DFT results

crystal; case; functional; remark; result
SiH2(NMe2)2 adsorbed on bare W(110); coverage 0.88 per nm², intact; r2SCAN+rVV10; -; "length of the shortest adsorbate-to-surface Si-W bond 2.49 Å; length of the shortest adsorbate-to-surface N-W bond 2.52 Å; length of the shortest adsorbate-to-surface H-W bond 1.82 Å; maximum adsorption-induced Si–H bond length change 0.188 Å; maximum adsorption-induced Si–N bond length change 0.097 Å; maximum adsorption-induced C–N bond length change 0.028 Å"
SiH₄ adsorbed on bare W-terminated WC(0001); coverage 1.14 per nm², intact; r2SCAN+rVV10; at best metastable, as a reacted form is lower in r2SCAN+rVV10; "length of the shortest adsorbate-to-surface Si-W bond 2.54 Å; length of the shortest adsorbate-to-surface H-W bond 1.84 Å; maximum adsorption-induced Si–H bond length change 0.243 Å"